First-principles data

a tetragonal Al6PdSr(112) slab in P4/mmm was studied in r2SCAN, where its work function equals 4.14 eV.
Within r2SCAN, a perovskite PdLaO3(210) slab is found to have a surface energy of 1.09 J/m².
cubic Ti3CBi in Pm-3m was studied in r2SCAN+rVV10 (remark: the magnetic order is undecided), where its net magnetic moment equals 0.48 μB per atom.
Within r2SCAN, triclinic Mo3In17MnO36 in P1 is found to have a formation energy of -1.88 eV per atom.
Within r2SCAN, trigonal Th2AsON in P3m1 is found to have a bulk modulus of 135 GPa.
Within r2SCAN+rVV10, monoclinic In4CdSb4Se in Cm is found to have a net magnetic moment of 0.00 μB per atom.
Within evGW0 from r2SCAN, rhombohedral BiAlCdTe in R3m is found to have a least direct gap by evGW0 of 0.85 eV.
monoclinic Ga11ZnCo4 in P2/m was studied in r2SCAN, where its density equals 7.28 g/cm³, its energy above competing phases equals 0 meV/atom, its cohesive energy equals 3.42 eV/atom and its states at Fermi level equals 0.35 per eV per atom.
Within LDA, trigonal Ta3HfC2 in P-3m1 is found to have a formation energy of -0.64 eV per atom.
monoclinic SnSiO3 in P2/c was studied in HSE06, where its calculated least direct gap equals 3.45 eV.
Within r2SCAN+rVV10, trigonal In2ZnTeS3 in P3m1 (orbitals: In S Te Zn) is found to have a depth of a free layer's highest filled level below the vacuum's of 4.745 eV, a step in the vacuum level across a free layer of 1.83 eV, a calculated excess of a free layer's band gap over the crystal's of 0.00 eV, a net moment of a free layer of 0 μB per nm² and an exfoliation energy of 25.1 meV/Å².
monoclinic AlSrSiN3 in Cc was studied in r2SCAN+rVV10, where its bulk modulus equals 174 GPa.
Within r2SCAN, CaMg2Ni9 in R-3m is found to have a largest atomic moment of 0.55 μB, a magnetisation of 0.29 T, a size of the spin polarisation at Fermi level of 50 % and a lead of parallel spins over the best other order of 18 meV per magnetic atom.
a hexagonal Ta2MgN3(11-20) slab in P6_3/mcm was studied in r2SCAN, where its adsorption energy of O by r2SCAN equals -3.044 eV.
La2NiGa10 in I4/mmm was studied in r2SCAN+rVV10, where its bulk modulus equals 85 GPa.
a monoclinic Ni5Co2(201) slab in C2/c was studied in r2SCAN, where its surface energy equals 2.16 J/m².